First-principles data

Within DD-PBE0, self-trapped holes (a peroxide at charge +2) in amorphous InGaZnO4 (cooled at 3 K/ps) (on atoms within a few Å of an O site at the top of the valence band, originally bonded to Ga at 1.82 Å, Zn at 1.89 Å, Zn at 1.90 Å, Fermi level at the conduction band minimum, against the perfect film) (remark: a learned potential made the glass; not checked against measurements, and a related check on crystals missed; a single hole may be bound too weakly; one site in one model; includes a lasting rearrangement of the glass) is found to have a formation energy (charge +1) of 2.37 eV.